We ran r2SCAN meta-GGA on FrNaCuPo2 (I-4m2, no. 119) and found that its formation energy is -0.48 eV per atom.